Computed values

Within PBEsol, orthorhombic Hf2PbSrO6 in Pmm2 is found to have a mass per unit volume of 8.935 g/cm³, an average nearest-neighbour interatomic distance of 2.135 Å, a lattice parameter a of 4.097 Å, a length of lattice vector b of 5.795 Å, a unit-cell edge length c of 5.853 Å and an avg. 1NN shell distance (Pb site) of 2.402 Å.